crystal & symmetry & case & functional & calculated bandgap energy [eV] \\
\hline
SiGe7 & P-4m2 & - & rMS-RPBEl & 0.4 \\
cubic Zn$_{4}$SSe$_{3}$ & P$\bar{4}$3m, no. 215 & under an applied pressure of 2 GPa & DFT-PBEsol & 1.5 \\
rhombohedral Ga$_{2}$SeS & R3m, no. 160 & uniaxially strained by +0.5% along [1$\bar{1}$00] & DFT (LDA) & 0.9 \\
MgZrPd2 & I4/mmm & - & DFT-HSE06 & 0.0 \\